Relaxed structures from a DFT study of a Ga vacancy near the interface of pseudomorphic Al0.5Ga0.5N on GaN(0001)

They can include metastable forms and reference structures, such as a clean host or a free molecule. Learned potentials proposed many of the starting structures, and made any amorphous part.

A periodic cell (Al80Ga239N320, charge -2, net moment 1 μB), relaxed in HSE06:
639
Lattice="12.7344 11.0283 0 -12.7344 11.0283 0 0 0 25.6158" pbc="T T T"
N 0.001 1.84 0.719
N -4.779 4.594 0.681
N -1.591 4.597 0.722
N 1.587 4.595 0.669
N 4.776 4.597 0.713
N -6.37 7.351 0.681
N -3.183 7.354 0.725
N -0.005 7.353 0.674
N 3.184 7.355 0.714
N 6.364 7.353 0.671
N -11.142 10.11 0.722
N -7.962 10.107 0.676
N -4.775 10.11 0.723
N -1.595 10.109 0.68
N 1.592 10.111 0.722
N 4.772 10.109 0.675
N 7.961 10.112 0.722
N 11.14 10.109 0.679
N -9.555 12.865 0.671
N -6.366 12.868 0.718
N -3.186 12.865 0.677
N 0.001 12.868 0.726
N 3.18 12.865 0.681
N 6.368 12.867 0.726
N 9.548 12.866 0.68
N -4.778 15.623 0.673
N -1.591 15.625 0.724
N 1.589 15.622 0.682
N 4.776 15.624 0.727
N -3.181 18.383 0.72
N -0.003 18.38 0.68
N 3.184 18.381 0.726
Ga -3.188 3.674 1.338
Ga 0.006 3.68 1.348
Ga 3.177 3.675 1.33
Ga -4.781 6.43 1.338
Ga 1.586 6.431 1.331
Ga 4.779 6.437 1.344
Ga -6.374 9.189 1.337
Ga -0.005 9.187 1.337
Ga 3.188 9.192 1.348
Ga 6.361 9.187 1.335
Ga -7.967 11.945 1.33
Ga -1.599 11.945 1.338
Ga 4.77 11.942 1.339
Ga 11.139 11.946 1.338
Ga -11.139 11.952 1.347
Ga -4.772 11.951 1.347
Ga -6.366 14.709 1.345
Ga -3.191 14.702 1.334
Ga 3.177 14.7 1.339
Ga -4.782 17.46 1.33
Ga 1.585 17.459 1.338
Ga -0.006 20.217 1.338
Ga -1.586 6.436 1.35
Ga -9.547 9.195 1.35
Ga -3.18 9.194 1.351
Ga 9.555 9.194 1.35
Ga 1.595 11.949 1.352
Ga 7.964 11.95 1.352
Ga 0.003 14.707 1.351
Ga 6.372 14.706 1.352
Ga -1.589 17.465 1.35
Ga 4.779 17.465 1.351
N -3.186 3.676 3.295
N 0 3.677 3.295
N 3.179 3.675 3.279
N -4.779 6.432 3.296
N -1.591 6.435 3.302
N 1.587 6.434 3.279
N 4.775 6.437 3.287
N -9.551 9.191 3.302
N -6.371 9.189 3.295
N -3.184 9.192 3.304
N -0.004 9.19 3.294
N 3.184 9.194 3.295
N 6.364 9.192 3.287
N 9.552 9.193 3.302
N -11.143 11.948 3.295
N -7.962 11.943 3.281
N -4.774 11.948 3.299
N -1.597 11.947 3.296
N 1.591 11.948 3.304
N 4.772 11.945 3.296
N 7.961 11.949 3.304
N 11.141 11.948 3.295
N -6.368 14.707 3.294
N -3.186 14.703 3.291
N -0.001 14.706 3.304
N 3.18 14.703 3.297
N 6.368 14.705 3.305
N -4.776 17.463 3.282
N -1.591 17.463 3.303
N 1.588 17.46 3.296
N 4.776 17.462 3.305
N -0.003 20.218 3.295
Ga 0.003 1.842 3.94
Ga -4.774 4.595 3.94
Ga -1.588 4.594 3.939
Ga 1.594 4.598 3.938
Ga 4.764 4.601 3.936
Ga 3.181 7.35 3.935
Ga -6.367 7.354 3.939
Ga -3.183 7.351 3.937
Ga 0.005 7.351 3.94
Ga 6.364 7.352 3.937
Ga -11.145 10.114 3.938
Ga -7.961 10.114 3.938
Ga -4.779 10.111 3.936
Ga -1.591 10.109 3.94
Ga 1.593 10.105 3.939
Ga 4.775 10.104 3.944
Ga 7.954 10.107 3.938
Ga 11.142 10.112 3.94
Ga -9.551 12.871 3.937
Ga -6.374 12.866 3.925
Ga -3.188 12.869 3.94
Ga -0.003 12.865 3.937
Ga 3.183 12.864 3.94
Ga 6.365 12.863 3.937
Ga 9.553 12.867 3.941
Ga -4.778 15.629 3.929
Ga -1.597 15.624 3.936
Ga 1.59 15.623 3.939
Ga 4.773 15.622 3.936
Ga -3.189 18.381 3.936
Ga -0.002 18.383 3.939
Ga 3.181 18.382 3.936
N 0.004 1.842 5.893
N -4.777 4.595 5.895
N -1.592 4.596 5.891
N 1.586 4.604 5.87
N 4.764 4.601 5.874
N -6.369 7.351 5.895
N -3.187 7.353 5.893
N -0.004 7.356 5.891
N 3.173 7.354 5.869
N 6.377 7.355 5.87
N -11.145 10.108 5.891
N -7.96 10.106 5.892
N -4.779 10.111 5.893
N -1.595 10.112 5.895
N 1.59 10.11 5.892
N 4.774 10.105 5.895
N 7.958 10.112 5.891
N 11.144 10.112 5.894
N -9.548 12.857 5.87
N -6.374 12.863 5.875
N -3.19 12.869 5.896
N -0.005 12.866 5.893
N 3.182 12.865 5.895
N 6.365 12.865 5.893
N 9.552 12.869 5.894
N -4.776 15.63 5.877
N -1.597 15.623 5.892
N 1.589 15.622 5.895
N 4.773 15.622 5.893
N -3.182 18.383 5.891
N -0.001 18.379 5.894
N 3.181 18.378 5.892
Ga -3.178 3.679 6.532
Ga 0.017 3.685 6.545
Ga -4.775 6.433 6.53
Ga -1.588 6.433 6.531
Ga 1.6 6.429 6.533
Ga -9.555 9.193 6.529
Ga -6.371 9.192 6.531
Ga -3.187 9.191 6.529
Ga 0.001 9.188 6.532
Ga 3.183 9.171 6.545
Ga 6.365 9.176 6.543
Ga 9.548 9.193 6.53
Ga -1.599 11.949 6.531
Ga 1.588 11.942 6.532
Ga 4.774 11.938 6.533
Ga 7.96 11.946 6.532
Ga -11.132 11.957 6.543
Ga -7.969 11.955 6.528
Ga -4.789 11.953 6.531
Ga 11.15 11.954 6.533
Ga -6.398 14.721 6.483
Ga -3.197 14.711 6.532
Ga -0.006 14.704 6.529
Ga 3.182 14.701 6.53
Ga 6.366 14.701 6.53
Ga -4.787 17.467 6.529
Ga -1.598 17.463 6.531
Ga 1.589 17.461 6.53
Ga 4.773 17.461 6.529
Ga 0.001 20.221 6.531
Ga 3.182 3.679 6.583
Ga 4.772 6.434 6.583
N 3.059 3.586 8.429
N 4.79 6.59 8.431
N -6.146 14.575 8.394
N -3.193 3.684 8.487
N -0.028 3.685 8.494
N -4.779 6.434 8.487
N -1.597 6.439 8.489
N 1.587 6.437 8.482
N -9.556 9.178 8.488
N -6.372 9.185 8.487
N -3.189 9.189 8.488
N -0.009 9.194 8.487
N 3.161 9.213 8.494
N 6.393 9.226 8.49
N 9.557 9.199 8.489
N -11.159 11.907 8.492
N -7.969 11.93 8.483
N -4.781 11.937 8.491
N -1.601 11.951 8.488
N 1.581 11.957 8.489
N 4.773 11.95 8.487
N 7.966 11.963 8.489
N 11.143 11.95 8.488
N -3.18 14.709 8.489
N -0.003 14.706 8.488
N 3.181 14.704 8.486
N 6.362 14.705 8.489
N -4.767 17.478 8.483
N -1.595 17.461 8.489
N 1.589 17.457 8.487
N 4.773 17.457 8.489
N -0.006 20.205 8.486
Ga 0.014 1.849 9.112
Ga -4.778 4.596 9.119
Ga -1.592 4.598 9.123
Ga 1.651 4.58 9.106
Ga 0.015 7.346 9.117
Ga 3.224 7.311 9.108
Ga 6.331 7.342 9.111
Ga -6.369 7.351 9.12
Ga -3.183 7.351 9.122
Ga -11.151 10.1 9.125
Ga -7.969 10.108 9.121
Ga -4.781 10.103 9.124
Ga -1.594 10.109 9.119
Ga 1.587 10.109 9.123
Ga 4.774 10.092 9.109
Ga 7.962 10.121 9.124
Ga 11.147 10.115 9.118
Ga -9.558 12.905 9.112
Ga -3.196 12.871 9.121
Ga -0.009 12.867 9.122
Ga 3.182 12.861 9.117
Ga 6.365 12.862 9.12
Ga 9.558 12.875 9.118
Ga -1.594 15.626 9.124
Ga 1.59 15.621 9.119
Ga 4.771 15.62 9.121
Ga -4.761 15.67 9.149
Ga -3.19 18.39 9.123
Ga -0.004 18.377 9.12
Ga 3.179 18.376 9.122
Ga -6.402 12.829 9.152
N -0.004 1.836 11.082
N -4.778 4.597 11.079
N -1.601 4.596 11.087
N 1.587 4.596 11.079
N -3.189 7.35 11.084
N -6.368 7.351 11.079
N 0 7.355 11.079
N 3.178 7.356 11.084
N 6.377 7.365 11.082
N -11.149 10.097 11.088
N -7.959 10.105 11.081
N -4.779 10.103 11.085
N -1.593 10.111 11.079
N 1.584 10.113 11.087
N 4.776 10.113 11.076
N 7.961 10.116 11.088
N 11.145 10.111 11.079
N -9.555 12.852 11.082
N -6.369 12.852 11.094
N -3.184 12.867 11.08
N -0.006 12.866 11.084
N 3.183 12.868 11.078
N 6.363 12.866 11.083
N 9.553 12.871 11.079
N -4.765 15.628 11.089
N -1.593 15.621 11.085
N 1.593 15.623 11.078
N 4.77 15.621 11.083
N -3.185 18.381 11.087
N 0 18.377 11.08
N 3.179 18.374 11.084
N 4.785 4.583 11.3
Ga -3.184 3.677 11.718
Ga 0.013 3.682 11.698
Ga 3.212 3.689 11.68
Ga -4.778 6.431 11.718
Ga -1.585 6.434 11.705
Ga 1.603 6.423 11.707
Ga 4.779 6.396 11.669
Ga -9.552 9.191 11.708
Ga -6.374 9.19 11.719
Ga -3.183 9.189 11.708
Ga -0.001 9.185 11.716
Ga 3.186 9.179 11.698
Ga 6.363 9.184 11.712
Ga 9.551 9.193 11.707
Ga -4.779 11.948 11.712
Ga -1.598 11.945 11.718
Ga 1.591 11.946 11.707
Ga 4.771 11.94 11.714
Ga 11.144 11.95 11.714
Ga -11.138 11.951 11.702
Ga -7.974 11.953 11.722
Ga 7.962 11.951 11.707
Ga -6.392 14.719 11.705
Ga -3.191 14.704 11.723
Ga -0.001 14.705 11.709
Ga 3.179 14.7 11.718
Ga 6.367 14.704 11.707
Ga -4.792 17.465 11.721
Ga -1.596 17.462 11.709
Ga 1.587 17.459 11.719
Ga 4.775 17.461 11.708
Ga -0.005 20.215 11.72
N 3.126 3.641 13.712
N -3.218 3.66 13.69
N 0.021 3.692 13.664
N -4.808 6.415 13.689
N 1.558 6.417 13.69
N -1.564 6.452 13.665
N 4.807 6.483 13.685
N -9.521 9.204 13.667
N -6.398 9.169 13.69
N -3.153 9.205 13.666
N -0.033 9.174 13.689
N 3.21 9.217 13.663
N 6.34 9.183 13.69
N 9.582 9.209 13.667
N -7.99 11.924 13.696
N -1.622 11.929 13.69
N 4.744 11.933 13.687
N 11.11 11.929 13.688
N -11.118 11.955 13.667
N -4.74 11.956 13.669
N 1.62 11.969 13.665
N 7.989 11.97 13.666
N -6.303 14.701 13.699
N -3.204 14.685 13.694
N 0.033 14.722 13.666
N 3.153 14.688 13.689
N 6.396 14.723 13.665
N -4.803 17.445 13.696
N 1.561 17.442 13.69
N -1.561 17.478 13.667
N 4.805 17.478 13.665
N -0.033 20.197 13.691
Ga 4.775 4.596 14.199
Ga 0.004 1.841 14.274
Al -4.778 4.594 14.266
Ga -1.588 4.596 14.275
Al 1.592 4.59 14.26
Al 0.003 7.349 14.262
Al -6.369 7.351 14.267
Ga -3.18 7.352 14.278
Ga 3.19 7.353 14.27
Al 6.36 7.355 14.265
Ga -11.143 10.11 14.278
Al -7.962 10.11 14.267
Ga -4.773 10.108 14.28
Al -1.593 10.107 14.265
Ga 1.595 10.11 14.274
Al 4.773 10.107 14.261
Ga 7.96 10.113 14.276
Al 11.14 10.11 14.265
Al -9.558 12.869 14.264
Ga -6.363 12.867 14.284
Al -3.186 12.865 14.267
Ga 0.001 12.867 14.279
Al 3.182 12.865 14.265
Ga 6.368 12.867 14.277
Al 9.55 12.867 14.265
Al -4.774 15.62 14.273
Ga -1.589 15.624 14.28
Al 1.59 15.622 14.267
Ga 4.777 15.624 14.279
Ga -3.185 18.381 14.279
Al -0.003 18.379 14.267
Ga 3.185 18.382 14.28
N 0.027 1.854 16.24
N -4.81 4.577 16.165
N -1.567 4.612 16.24
N 1.552 4.58 16.168
N 4.805 4.611 16.216
N -6.401 7.331 16.166
N -0.037 7.336 16.164
N 6.342 7.34 16.17
N -3.157 7.368 16.241
N 3.206 7.374 16.242
N -11.115 10.122 16.242
N -7.992 10.085 16.167
N -4.747 10.122 16.242
N -1.626 10.091 16.165
N 1.618 10.129 16.239
N 4.742 10.093 16.164
N 7.989 10.129 16.241
N 11.111 10.091 16.165
N -9.585 12.838 16.17
N -3.216 12.847 16.168
N 3.15 12.849 16.164
N 9.518 12.849 16.165
N -6.338 12.873 16.249
N 0.028 12.884 16.241
N 6.395 12.884 16.24
N -4.798 15.609 16.175
N -1.56 15.64 16.243
N 1.56 15.604 16.166
N 4.803 15.64 16.241
N -3.151 18.4 16.242
N -0.031 18.36 16.166
N 3.212 18.394 16.241
Ga -3.193 3.672 16.803
Al 0.005 3.68 16.797
Ga 3.182 3.676 16.779
Ga -4.785 6.428 16.805
Al -1.587 6.436 16.798
Ga 1.583 6.428 16.798
Al 4.779 6.43 16.776
Al -9.547 9.192 16.8
Ga -6.377 9.184 16.805
Al -3.179 9.192 16.8
Ga -0.009 9.184 16.801
Al 3.187 9.192 16.796
Ga 6.358 9.186 16.801
Al 9.556 9.195 16.799
Al -11.138 11.95 16.798
Ga -7.97 11.941 16.803
Al -4.772 11.949 16.802
Ga -1.602 11.942 16.804
Al 1.596 11.95 16.799
Ga 4.766 11.941 16.803
Ga 11.135 11.944 16.802
Al 7.964 11.951 16.799
Al -6.369 14.711 16.78
Ga -3.192 14.7 16.806
Al 0.005 14.707 16.802
Ga 3.174 14.698 16.805
Al 6.372 14.707 16.801
Ga -4.783 17.459 16.803
Al -1.587 17.465 16.801
Ga 1.582 17.456 16.805
Al 4.78 17.464 16.801
Ga -0.01 20.213 16.804
N 0.031 3.695 18.696
N -1.559 6.453 18.696
N 4.809 6.453 18.685
N -9.518 9.208 18.698
N -3.15 9.209 18.697
N 3.217 9.213 18.695
N 9.585 9.211 18.697
N -11.111 11.965 18.697
N -4.739 11.965 18.699
N 1.626 11.968 18.696
N 7.992 11.969 18.696
N -6.333 14.724 18.687
N 0.035 14.724 18.698
N 6.4 14.725 18.697
N -1.557 17.481 18.698
N 4.809 17.48 18.698
N -3.217 3.658 18.766
N 3.151 3.658 18.755
N -4.808 6.415 18.767
N 1.558 6.416 18.764
N -6.399 9.17 18.767
N -0.032 9.173 18.765
N 6.335 9.175 18.765
N -7.991 11.926 18.767
N -1.623 11.929 18.767
N 4.743 11.931 18.765
N 11.109 11.929 18.765
N -3.213 14.685 18.769
N 3.152 14.687 18.767
N -4.805 17.445 18.767
N 1.56 17.443 18.767
N -0.033 20.199 18.766
Ga 0.007 1.843 19.33
Al -4.782 4.592 19.333
Ga -1.584 4.6 19.331
Al 1.588 4.591 19.322
Ga 4.782 4.6 19.317
Al -6.373 7.349 19.333
Al -0.005 7.349 19.329
Al 6.359 7.349 19.323
Ga -3.175 7.357 19.332
Ga 3.193 7.356 19.322
Ga -11.135 10.114 19.332
Al -7.965 10.106 19.332
Ga -4.768 10.114 19.333
Al -1.597 10.106 19.332
Ga 1.6 10.114 19.33
Al 4.769 10.107 19.33
Ga 7.966 10.114 19.331
Al 11.136 10.107 19.331
Al -9.557 12.866 19.323
Ga -6.36 12.874 19.325
Al -3.189 12.863 19.332
Ga 0.008 12.871 19.333
Al 3.177 12.863 19.332
Ga 6.375 12.871 19.332
Al 9.544 12.864 19.331
Al -4.783 15.62 19.325
Ga -1.584 15.628 19.333
Al 1.586 15.62 19.334
Ga 4.783 15.628 19.334
Ga -3.176 18.386 19.332
Al -0.006 18.377 19.333
Ga 3.191 18.385 19.334
N -4.812 4.575 21.226
N 1.556 4.575 21.218
N -6.403 7.331 21.227
N -0.037 7.333 21.223
N 6.331 7.333 21.22
N -7.995 10.087 21.226
N -1.628 10.089 21.225
N 4.74 10.091 21.224
N 11.107 10.089 21.225
N -9.587 12.846 21.22
N -3.218 12.846 21.226
N 3.148 12.847 21.226
N 9.515 12.847 21.225
N -4.811 15.603 21.221
N 1.557 15.603 21.227
N -0.035 18.36 21.226
N 0.029 1.856 21.293
N -1.563 4.613 21.293
N 4.805 4.613 21.285
N -3.155 7.37 21.295
N 3.214 7.371 21.288
N -11.113 10.126 21.294
N -4.746 10.126 21.295
N 1.621 10.128 21.293
N 7.989 10.128 21.294
N -6.337 12.884 21.29
N 0.03 12.884 21.296
N 6.397 12.885 21.295
N -1.561 15.641 21.296
N 4.805 15.641 21.297
N -3.153 18.399 21.295
N 3.214 18.397 21.296
Ga -3.194 3.671 21.863
Al 0.005 3.68 21.859
Ga 3.174 3.671 21.854
Ga -4.786 6.427 21.864
Al -1.587 6.436 21.863
Ga 1.582 6.427 21.855
Al 4.779 6.436 21.856
Al -9.546 9.193 21.864
Ga -6.378 9.184 21.863
Al -3.179 9.193 21.864
Ga -0.011 9.185 21.861
Al 3.188 9.193 21.86
Ga 6.356 9.184 21.858
Al 9.556 9.194 21.863
Ga -7.97 11.943 21.857
Ga -1.602 11.941 21.863
Ga 4.765 11.942 21.863
Ga 11.132 11.942 21.862
Al -11.138 11.951 21.86
Al -4.772 11.951 21.862
Al 1.596 11.95 21.864
Al 7.964 11.951 21.864
Al -6.364 14.708 21.857
Ga -3.195 14.699 21.86
Al 0.004 14.707 21.866
Ga 3.173 14.698 21.865
Al 6.372 14.707 21.866
Ga -4.787 17.456 21.857
Al -1.587 17.465 21.864
Ga 1.581 17.456 21.864
Al 4.78 17.464 21.866
Ga -0.011 20.213 21.863
N -3.219 3.657 23.821
N 0.034 3.697 23.754
N 3.149 3.657 23.812
N -4.81 6.414 23.822
N 1.556 6.415 23.814
N -1.558 6.454 23.757
N 4.81 6.455 23.75
N -9.517 9.21 23.758
N -6.401 9.17 23.821
N -3.149 9.211 23.759
N -0.035 9.172 23.819
N 3.218 9.212 23.754
N 6.333 9.172 23.817
N 9.586 9.212 23.757
N -7.993 11.927 23.816
N -1.626 11.928 23.821
N 4.741 11.929 23.821
N 11.107 11.928 23.82
N -11.109 11.967 23.754
N -4.74 11.967 23.756
N 1.626 11.969 23.759
N 7.993 11.969 23.759
N -6.332 14.725 23.752
N -3.218 14.685 23.819
N 0.035 14.725 23.76
N 3.149 14.685 23.823
N 6.402 14.725 23.761
N -4.809 17.443 23.816
N 1.557 17.442 23.823
N -1.556 17.482 23.759
N 4.81 17.482 23.761
N -0.035 20.199 23.821
Ga 0.005 1.842 24.387
Al -4.779 4.593 24.4
Ga -1.586 4.599 24.388
Al 1.588 4.594 24.391
Ga 4.78 4.599 24.382
Al -6.371 7.35 24.399
Ga -3.178 7.356 24.391
Al -0.004 7.35 24.395
Ga 3.188 7.356 24.383
Al 6.362 7.351 24.392
Ga -11.138 10.114 24.389
Al -7.964 10.108 24.395
Ga -4.771 10.113 24.389
Al -1.596 10.107 24.399
Ga 1.597 10.112 24.389
Al 4.771 10.107 24.395
Ga 7.963 10.113 24.389
Al 11.138 10.108 24.398
Al -9.555 12.865 24.392
Ga -6.363 12.871 24.385
Al -3.188 12.865 24.396
Ga 0.005 12.869 24.391
Al 3.179 12.864 24.4
Ga 6.372 12.869 24.391
Al 9.547 12.865 24.399
Al -4.781 15.622 24.393
Ga -1.588 15.627 24.389
Al 1.587 15.621 24.4
Ga 4.78 15.627 24.392
Ga -3.179 18.385 24.387
Al -0.005 18.379 24.399
Ga 3.188 18.384 24.391
